Computed values

gas-phase dissociative ionization e⁻ + Co(CO)(NO)(CNMe) → Co(CO)(NO)⁺ + CNMe + 2 e⁻, CNMe: methyl isocyanide by PBE0-D3(BJ)//ωB97X-D3(BJ) (remark: not checked against measurements) => thermochemical threshold energy at 0 K 9.09 eV